First-principles data

Within r2SCAN+rVV10, MoOCl4 adsorbed on amorphous Al2O3 with 7.2 OH per nm² (coverage 0.90 per nm², intact) (remark: one small patch, and a learned potential made the glass; the surface is metastable, as it has a lower form) is found to have a deformation energy of the substrate of 0.24 eV, an energy cost of distorting the adsorbate from its free geometry to its adsorbed geometry of 0.35 eV, a ΔE_int of the deformed adsorbate and slab of -2.19 eV, a change in nonlocal dispersion energy on adsorption of -0.46 eV, an adsorption ΔZPE of 0.01 eV and a highest-frequency harmonic mode of the adsorbate of 1030 cm⁻¹. CoCp(CO)2 adsorbed on hydroxylated anatase TiO2(001), with 4.7 terminal OH per nm² (associative (non-dissociative) adsorption at 0.78 nm⁻²) was studied in r2SCAN+rVV10 (remark: the real surface's reconstruction is left out), where its deformation energy of the substrate equals 0.04 eV, its energy cost of distorting the adsorbate from its free geometry to its adsorbed geometry equals 0.01 eV, its ΔE_int of the deformed adsorbate and slab equals -0.85 eV and its change in nonlocal dispersion energy on adsorption equals -0.44 eV. trimethyl(pyrrolidino)silane adsorbed on amorphous SiO2 with 2.1 OSiMe3 and 2.1 OH per nm² (associative (non-dissociative) adsorption at 0.69 nm⁻²) was studied in r2SCAN+rVV10 (remark: one small patch, and a learned potential made the glass; the surface is metastable, as it has a lower form), where its deformation energy of the substrate equals 0.08 eV, its energy cost of distorting the adsorbate from its free geometry to its adsorbed geometry equals 0.02 eV, its ΔE_int of the deformed adsorbate and slab equals -0.79 eV and its change in nonlocal dispersion energy on adsorption equals -0.59 eV. Within r2SCAN+rVV10, adsorbed H atom on the bare (10-10) surface of AlN (surface concentration 1.08E14 cm-2) is found to have a deformation energy of the substrate of 0.95 eV, a ΔE_int of the deformed adsorbate and slab of -3.55 eV, a change in nonlocal dispersion energy on adsorption of -0.04 eV, an adsorption ΔZPE of 0.31 eV and a highest-frequency harmonic mode of the adsorbate of 3331 cm⁻¹. Within r2SCAN+rVV10, adsorbed H atom on the bare (100) surface of ZrN (surface concentration 0.73E14 cm-2) (remark: the program warned about an electronic state) is found to have a deformation energy of the substrate of 0.37 eV, a ΔE_int of the deformed adsorbate and slab of -3.03 eV, a change in nonlocal dispersion energy on adsorption of 0.00 eV, an adsorption ΔZPE of 0.14 eV and a highest-frequency harmonic mode of the adsorbate of 1419 cm⁻¹. Within r2SCAN+rVV10, C2H4 adsorbed on bare Ir(111) (coverage 0.98 per nm², intact) is found to have a deformation energy of the substrate of 0.15 eV, an energy cost of distorting the adsorbate from its free geometry to its adsorbed geometry of 1.68 eV, a ΔE_int of the deformed adsorbate and slab of -3.28 eV, a change in nonlocal dispersion energy on adsorption of -0.31 eV, an adsorption ΔZPE of 0.05 eV and a highest-frequency harmonic mode of the adsorbate of 3114 cm⁻¹. Within r2SCAN+rVV10, F2 on O-terminated TiN(111), with a full O layer occupying the next N layer's sites (associative (non-dissociative) adsorption at 1.08 nm⁻²) (remark: a lower site may have been missed; an idealized termination; at best metastable, as a reacted form is lower in r2SCAN+rVV10) is found to have a deformation energy of the substrate of 0.00 eV, an energy cost of distorting the adsorbate from its free geometry to its adsorbed geometry of 0.01 eV, a ΔE_int of the deformed adsorbate and slab of -0.16 eV, a change in nonlocal dispersion energy on adsorption of -0.08 eV, an adsorption ΔZPE of 0.00 eV and a highest-frequency harmonic mode of the adsorbate of 712 cm⁻¹. RuO4 on clean Mo(110) (associative (non-dissociative) adsorption at 0.89 nm⁻²) was studied in r2SCAN+rVV10 (remark: partly dissociated, with a bond stretched by over 18%; at best metastable, as a reacted form is lower in r2SCAN+rVV10), where its deformation energy of the substrate equals 0.33 eV, its energy cost of distorting the adsorbate from its free geometry to its adsorbed geometry equals 8.05 eV, its ΔE_int of the deformed adsorbate and slab equals -16.51 eV, its change in nonlocal dispersion energy on adsorption equals -0.50 eV, its adsorption ΔZPE equals -0.02 eV and its highest-frequency harmonic mode of the adsorbate equals 970 cm⁻¹. H2O2 on clean MgO(100) (associative (non-dissociative) adsorption at 0.71 nm⁻²) was studied in r2SCAN+rVV10, where its deformation energy of the substrate equals 0.15 eV, its energy cost of distorting the adsorbate from its free geometry to its adsorbed geometry equals 0.16 eV, its ΔE_int of the deformed adsorbate and slab equals -1.38 eV, its change in nonlocal dispersion energy on adsorption equals -0.15 eV, its adsorption ΔZPE equals 0.06 eV and its highest-frequency harmonic mode of the adsorbate equals 2810 cm⁻¹. CF3COOH adsorbed on bare CoSi2(111), ending in a Si-Co-Si trilayer (coverage 0.91 per nm², intact) was studied in r2SCAN+rVV10 (remark: distant slab atoms move, so it may depend on the cell's size; at best metastable, as a reacted form is lower in r2SCAN+rVV10), where its deformation energy of the substrate equals 0.92 eV, its energy cost of distorting the adsorbate from its free geometry to its adsorbed geometry equals 3.67 eV, its ΔE_int of the deformed adsorbate and slab equals -5.79 eV and its change in nonlocal dispersion energy on adsorption equals -0.40 eV. C2H2 adsorbed on bare Co(0001) (coverage 1.19 per nm², intact) was studied in r2SCAN+rVV10, where its deformation energy of the substrate equals 0.15 eV, its energy cost of distorting the adsorbate from its free geometry to its adsorbed geometry equals 3.00 eV, its ΔE_int of the deformed adsorbate and slab equals -6.26 eV, its change in nonlocal dispersion energy on adsorption equals -0.28 eV, its adsorption ΔZPE equals 0.05 eV and its highest-frequency harmonic mode of the adsorbate equals 3071 cm⁻¹. NH2 on clean Cu(111) (associative (non-dissociative) adsorption at 1.14 nm⁻²) was studied in r2SCAN+rVV10, where its deformation energy of the substrate equals 0.13 eV, its energy cost of distorting the adsorbate from its free geometry to its adsorbed geometry equals 0.02 eV, its ΔE_int of the deformed adsorbate and slab equals -2.68 eV, its change in nonlocal dispersion energy on adsorption equals -0.15 eV, its adsorption ΔZPE equals 0.18 eV and its highest-frequency harmonic mode of the adsorbate equals 3533 cm⁻¹. Within r2SCAN+rVV10, SiMe3(NMe2) adsorbed on Si0.5Ge0.5(100), with OH on each dimer's Si and H on its Ge, on alternate sides of the row (associative (non-dissociative) adsorption at 0.82 nm⁻²) (remark: one random arrangement of the alloy) is found to have a deformation energy of the substrate of 0.13 eV, an energy cost of distorting the adsorbate from its free geometry to its adsorbed geometry of 0.03 eV, a ΔE_int of the deformed adsorbate and slab of -1.02 eV and a change in nonlocal dispersion energy on adsorption of -0.33 eV. SO2 adsorbed on hydroxylated monoclinic HfO2(-111), with 2.3 terminal OH and 2.3 bridging OH per nm² (coverage 0.76 per nm², intact) was studied in r2SCAN+rVV10, where its deformation energy of the substrate equals 1.18 eV, its energy cost of distorting the adsorbate from its free geometry to its adsorbed geometry equals 0.34 eV, its ΔE_int of the deformed adsorbate and slab equals -3.24 eV, its change in nonlocal dispersion energy on adsorption equals -0.31 eV, its adsorption ΔZPE equals 0.08 eV and its highest-frequency harmonic mode of the adsorbate equals 1035 cm⁻¹. InMe3 adsorbed on Si(110), with one H on each top Si atom (associative (non-dissociative) adsorption at 0.80 nm⁻²) was studied in r2SCAN+rVV10, where its deformation energy of the substrate equals 0.01 eV, its energy cost of distorting the adsorbate from its free geometry to its adsorbed geometry equals 0.02 eV, its ΔE_int of the deformed adsorbate and slab equals -0.49 eV and its change in nonlocal dispersion energy on adsorption equals -0.27 eV. Within r2SCAN+rVV10, ZrCp(NMe2)3 adsorbed on fluorinated wurtzite ZnO(10-10), with 11.9 F per nm² (associative (non-dissociative) adsorption at 0.50 nm⁻²) (remark: the surface is metastable, as it has a lower form; a bond of the surface opens) is found to have a deformation energy of the substrate of 1.99 eV, an energy cost of distorting the adsorbate from its free geometry to its adsorbed geometry of 1.68 eV, a ΔE_int of the deformed adsorbate and slab of -6.41 eV and a change in nonlocal dispersion energy on adsorption of -0.83 eV. Within r2SCAN+rVV10, C2H4 adsorbate on the (010) face of fluorinated β-Ga2O3, 2.9 terminal F/nm² and 8.7 bridging F/nm² (associative (non-dissociative) adsorption at 0.73 nm⁻²) (remark: the surface is metastable, as it has a lower form; a bond of the surface opens) is found to have a deformation energy of the substrate of 1.22 eV, an energy cost of distorting the adsorbate from its free geometry to its adsorbed geometry of 0.05 eV, a ΔE_int of the deformed adsorbate and slab of -2.11 eV, a change in nonlocal dispersion energy on adsorption of -0.22 eV, an adsorption ΔZPE of 0.09 eV and a highest-frequency harmonic mode of the adsorbate of 3213 cm⁻¹. CO on Ta-ended bare θ-TaN(0001) (associative (non-dissociative) adsorption at 1.12 nm⁻²) was studied in r2SCAN+rVV10 (remark: a lower site may have been missed; the surface is metastable, as it has a lower form), where its deformation energy of the substrate equals 0.19 eV, its energy cost of distorting the adsorbate from its free geometry to its adsorbed geometry equals 2.03 eV, its ΔE_int of the deformed adsorbate and slab equals -5.50 eV, its change in nonlocal dispersion energy on adsorption equals -0.21 eV, its adsorption ΔZPE equals 0.06 eV and its highest-frequency harmonic mode of the adsorbate equals 1115 cm⁻¹. Within r2SCAN+rVV10, HCl adsorbed on bare β-Si3N4(0001) (coverage 0.67 per nm², intact) (remark: the surface is metastable, as it has a lower form; at best metastable, as a reacted form is lower in r2SCAN+rVV10) is found to have a deformation energy of the substrate of 0.13 eV, an energy cost of distorting the adsorbate from its free geometry to its adsorbed geometry of 0.01 eV, a ΔE_int of the deformed adsorbate and slab of -0.91 eV, a change in nonlocal dispersion energy on adsorption of -0.15 eV, an adsorption ΔZPE of 0.07 eV and a highest-frequency harmonic mode of the adsorbate of 2796 cm⁻¹. Within r2SCAN+rVV10, AlMe2Cl/Ge(111):Cl with one Cl on every top Ge atom (associative (non-dissociative) adsorption at 0.80 nm⁻²) is found to have a deformation energy of the substrate of 0.00 eV, an energy cost of distorting the adsorbate from its free geometry to its adsorbed geometry of 0.01 eV, a ΔE_int of the deformed adsorbate and slab of -0.39 eV and a change in nonlocal dispersion energy on adsorption of -0.23 eV. Within r2SCAN+rVV10, Zr(NEtMe)4 adsorbed on 4H-SiC(0001), with one OH on each top Si atom (associative (non-dissociative) adsorption at 0.56 nm⁻²) (remark: an idealized termination) is found to have a deformation energy of the substrate of 0.03 eV, an energy cost of distorting the adsorbate from its free geometry to its adsorbed geometry of 0.18 eV, a ΔE_int of the deformed adsorbate and slab of -1.03 eV and a change in nonlocal dispersion energy on adsorption of -0.73 eV. SiMe3Cl adsorbed on bare In0.5Ga0.5As(110) (coverage 0.69 per nm², intact) was studied in r2SCAN+rVV10 (remark: the alloy is an ordered stand-in), where its deformation energy of the substrate equals 0.03 eV, its energy cost of distorting the adsorbate from its free geometry to its adsorbed geometry equals 0.05 eV, its ΔE_int of the deformed adsorbate and slab equals -0.75 eV and its change in nonlocal dispersion energy on adsorption equals -0.33 eV. Within r2SCAN+rVV10, RuCp2 adsorbed on bare NiSi(010), in the setting Pnma, whose b is the shortest axis (coverage 0.89 per nm², intact) (remark: the thin slab distorts; the surface is metastable, as it has a lower form; at best metastable, as a reacted form is lower in r2SCAN+rVV10) is found to have a deformation energy of the substrate of 0.01 eV, an energy cost of distorting the adsorbate from its free geometry to its adsorbed geometry of 0.06 eV, a ΔE_int of the deformed adsorbate and slab of -0.87 eV and a change in nonlocal dispersion energy on adsorption of -0.58 eV. Within r2SCAN+rVV10, atomic fluorine adsorbed on the clean (0001) facet of Ti (surface concentration 0.84E14 cm-2) (remark: the slab's magnetism is unchecked; the slab's magnetism is probably much exaggerated) is found to have a deformation energy of the substrate of 0.05 eV, a ΔE_int of the deformed adsorbate and slab of -6.63 eV, a change in nonlocal dispersion energy on adsorption of -0.08 eV, an adsorption ΔZPE of 0.05 eV and a highest-frequency harmonic mode of the adsorbate of 410 cm⁻¹.